We ran r²SCAN on Si,Ce-codoped polar orthorhombic HfO<sub>2</sub> (Pca2₁) with 3.12% Si and 3.12% Ce on the cation sites (unstressed, disorder represented by a single Hf<sub>30</sub>SiCeO<sub>64</sub> quasirandom cell) (remark: not checked against measurements) and found that its unit-cell dimension a is 5.271 Å, its lattice constant b is 5.027 Å and its c is 5.062 Å.
When layered hexagonal (held flat) AlN with Be on 16.7% of the cation sites and Sn on 16.7% of the cation sites (stress-free, one quasi-random Al32Be8Sn8N48 cell) is calculated with DFT-LDA (remark: not checked against measurements), the unit-cell dimension a is 3.259 Å and the c is 4.385 Å.
We ran HSE on titanium-doped Hf<sub>0.25</sub>Zr<sub>0.75</sub>O<sub>2</sub> in the polar Pca2_1 phase, Ti on 6.25% of cation sites (unstressed, disorder represented by a single Zr<sub>23</sub>Hf<sub>7</sub>Ti<sub>2</sub>O<sub>64</sub> quasirandom cell) (remark: not checked against measurements) and found that its unit-cell dimension a is 5.269 Å, its lattice constant b is 5.032 Å and its c is 5.066 Å.
When rock salt AlN with As on 8.33% of the anion sites (Al<sub>48</sub>N<sub>44</sub>As<sub>4</sub> supercell, zero stress) is calculated with r²SCAN (remark: not checked against measurements), the unit-cell dimension a is 4.220 Å.
When NaCl-type AlN with silicon substituting for 4.17% of the cations and carbon for 4.17% of the anions (unstressed, disorder represented by a single Al<sub>46</sub>Si<sub>2</sub>C<sub>2</sub>N<sub>46</sub> quasirandom cell) is calculated with r2SCAN+rVV10 (remark: not checked against measurements), the unit-cell dimension a is 4.036 Å.